First-principles data

PBEsol gives Li (P3̄m1) a mean density of states in a window of roughly ±0.4 eV centred on E_F of 0.472 states/eV per atom.
r2SCAN predicts that V_W× (next to 2 Mo, 2 Ta and 4 W) in Ta-W-Mo compound TaW₅Mo₂ (Pm) (32 atoms/cell) has a mean density of states in a window of roughly ±0.4 eV centred on E_F of 0.502 states/eV per atom.
r2SCAN gives Cuᵢ× in AlIn₅N₂Sb₄ (Pm) (24 atoms/cell) a mean density of states in a window of roughly ±0.4 eV centred on E_F of 0.168 states/eV per atom.
PBEsol predicts that a (101̄0)-oriented hcp Cd surface (d_slab = 7.6 Å) has a mean density of states in a window of roughly ±0.4 eV centred on E_F of 0.370 states/eV per atom.
rev-vdW-DF2 predicts that V_Ga× (site 1 of 4) in Ga₄B₂P₅Sb (P3m1) (36 atoms/cell) has a mean density of states in a window of roughly ±0.4 eV centred on E_F of 0.159 states/eV per atom.
optB88-vdW gives WNbSSe₃ (P3m1) (remark: doubtful) a mean density of states in a window of roughly ±0.4 eV centred on E_F of 0.426 states/eV per atom.
PBEsol predicts that Nb substituting for Mo in WMoN2 (Pmc21) (1 in 8) has a mean density of states in a window of roughly ±0.4 eV centred on E_F of 0.407 states/eV per atom.
PBEsol gives Ti_V in MnVO₄ (manganese vanadium oxide) (Cmmm) (12.5% Ti substitution) a mean density of states in a window of roughly ±0.4 eV centred on E_F of 0.402 states/eV per atom, a DOS spin polarization near E_F of -17.28 %, a net spin magnetic moment per cell of 25.51 μB and a maximum local spin moment of 2.287 μB.